DFT results

crystal  symmetry  method  result
GaAlSeS2  P-3m1  optB86b-vdW  ρ 3.74 g/cm³; energy relative to competing phases 43 meV/atom
rhombohedral Al₂In₂ZnO₇ (112̄0)  R3m, rhombohedral  r2SCAN  ionisation energy 6.01 eV